tetragonal Ni$_2$Y$_2$Mg (space group No. 127) by GGA-PBE -> largest spin moment on one atom 0.000 μB
W3VS7Se (space group P3m1) by HSE -> largest spin moment on one atom 1.144 μB